Q: What does GGA-PBE give for InCl (space group Cmcm)?
A: The computed E$_g$ (direct) is 1.662 eV.